Crystal	Space group	System	Theory	Result
Al2Ge2O7	C2/c	-	r2SCAN	G 67 GPa; Young's modulus (Y) 171 GPa
InMoN2	P-3m1	-	r²SCAN+rVV10	total magnetic moment per atom 0.00 Bohr magnetons per atom
CaMnFe4O8	F-43m	-	r²SCAN+U	energy gain ΔE of the lowest spin order identified, collinear or noncollinear, vs. the candidate's own order 0.0 meV per magnetic atom; non-collinear energy gain ΔE at fixed cell and atomic positions 0.0 meV per magnetic atom; stabilisation energy of non-collinear magnetic order with respect to the lowest-energy collinear order 0.0 meV per magnetic atom; E(lowest coplanar or collinear) − E(noncoplanar) 0.0 meV per magnetic atom; stabilization energy of the lowest collinear or noncollinear state relative to the ferromagnet 80 meV per magnetic atom; magnetisation with non-collinear order allowed 1.07 T
Co5O4(AsO4)	F-43m	start: HSE06	G0W0@HSE06	G₀W₀(HSE06) fundamental gap 2.31 eV; G0W0/HSE06 lowest spin-allowed direct bandgap 2.47 eV; CBM exchange splitting (G0W0, HSE06 starting point) 0.39 eV; VBM spin splitting (G0W0, HSE06 starting point) 0.07 eV
dolomite-type BaSn(BO3)2	-	-	HSE06	formation energy from the elements -2.48 eV atom⁻¹
TaNb3C4	Cmmm	-	r2SCAN	bulk modulus B_0 319 GPa
Fe3Ru3Ag	P3m1	-	r2SCAN	density 10.14 g/cc; E_hull (compound itself excluded from the hull) 236 meV atom⁻¹; cohesive energy 4.87 eV atom⁻¹; electronic DOS g(E_F) 0.73 per eV per atom
MnFe4C3	Cmcm	-	r2SCAN	G 83 GPa; Young's modulus (Y) 215 GPa